Calculated properties

According to HSE06 hybrid DFT, Ag substituting for Ti in C54 TiSi2 (Fddd) (1 in 12) (remark: doubtful: it includes the strain energy of another functional's geometry) has a substitution energy of 3.89 eV.

According to HSE06 hybrid DFT, a neutral Te vacancy (site 1 of 2) in In5Te6 (C2/m) (33-atom cell, In-rich) (remark: doubtful: it includes the strain energy of another functional's geometry) has a formation energy E_f of 0.94 eV.

At the AM05 level, a Pt atom occupying an Ag lattice site in tetragonal Au2AgSn (P4/mmm) (substitution level 1/8) shows a density of states within about 0.4 eV of the Fermi energy of 0.304 states/eV per atom.

At the r2SCAN meta-GGA level, a Gd atom occupying a W lattice site in monoclinic NiWO4 (P2/c) (substitution level 1/4) (remark: not the ground state) shows a maximum site-projected spin moment of 6.716 μB.

According to mBEEF, a Se atom occupying a P lattice site in trigonal InAl3N3P (P3m1) (substitution level 1/4) has a density of states within about 0.4 eV of the Fermi energy of 0.059 states/eV per atom.

According to DFT (PBEsol), a neutral Nb vacancy in NbWO4 (I41md) (36-atom cell) has a density of states within about 0.4 eV of the Fermi energy of 0.348 states/eV per atom.

According to BEEF-vdW, a Zn atom occupying a Pt lattice site in B20 PtAl (substitution level 1/16) has a density of states within about 0.4 eV of the Fermi energy of 0.137 states/eV per atom.

According to DFT-LDA, CaPb3O2Po2 (Imma) has a m_e* of 0.26 m_e.